Computed values

SbTaCl8 (space group Cmmm), at 1.5 GPa by PBE+D3(BJ) => average volume per atom 25.1 Å³/atom
Ge4Sn (space group C2/m) by PET-OMat-S (machine-learned potential) => ΔH_f 0.03 eV atom⁻¹